crystal & space group & system & method & remark & result \\
\hline
TiMoH & Amm2, No. 38 & - & PBEsol & - & volume 11.4 Å³ per atom \\
ZnGePAs & P3m1, No. 156 & - & PBE & - & density of states within about 0.2 eV of the Fermi level 0.096 states/eV per atom \\
ordered Hg$_{2}$Sn$_{0.5}$Ge$_{0.5}$Se$_{4}$ & C2, No. 5 & +1.2% uniaxial strain along [010] & r2SCAN & - & volume 28.3 Å³ per atom \\
PtNiS2 & Pmmm & -3% biaxial strain in the (001) plane & PBE & - & density of states within about 0.2 eV of the Fermi level 0.246 states/eV per atom; energy relative to the unstrained cell 15.22 meV/atom; mean in-plane stress, positive in tension -4.612 GPa \\
ordered Cd$_{2}$Ge$_{0.5}$Si$_{0.5}$O$_{4}$ & I$\bar{4}$, No. 82 & - & PBE & - & volume 14.7 Å³ per atom \\
Ca$_{2}$Pb$_{3}$Ga$_{3}$ & P$\bar{4}$m2, No. 115 & - & PET-MAD-S 1.6 (machine-learned potential) & - & lowest optical phonon at the zone centre (negative if imaginary) 24.01 cm⁻¹ \\
ordered Ba$_{0.5}$Ca$_{0.5}$Mg$_{2}$P$_{2}$ & P2/m, No. 10 & +1% biaxial strain in the (100) plane & PBE & - & calculated smallest direct gap 1.284 eV \\
cubic perovskite cesium tin triiodide & - & -2% uniaxial strain along [001] & HSE06 & - & calculated smallest direct gap 0.720 eV \\
cubic perovskite ScLaO$_{3}$ & Pm$\bar{3}$m, No. 221 & on the lattice of ScInO3 & SevenNet-0 (machine-learned potential) & - & shear modulus (Hill average) 85.31 GPa; Young's modulus (Hill average) 217.5 GPa; elastic constant C11 312.5 GPa; elastic constant C12 84.89 GPa; elastic constant C44 70.24 GPa; Poisson's ratio (Hill average) 0.275 \\
Au$_{3}$As & Pm$\bar{3}$m, No. 221 & - & SCAN & - & density of states within about 0.2 eV of the Fermi level 0.336 states/eV per atom \\
In$_{3}$Ga$_{2}$AlP$_{6}$ & C222, No. 21 & on the lattice of In3Ga2AlAs6 & PBEsol & - & bulk modulus 44 GPa \\
HfTiS4 & P2/m & - & PBE+D3(BJ) & doubtful: the gap is so narrow that the bands may be crossed or inverted & calculated band gap 0.09 eV \\